DFT results

- tetragonal Na2GeMoN4 (I-4, No. 82): PET-OMat-S (machine-learned potential) volume 14.5 Å³ per atom
- Ba3CaTe2Se2 (Cmmm): PBEsol volume 36.3 Å³ per atom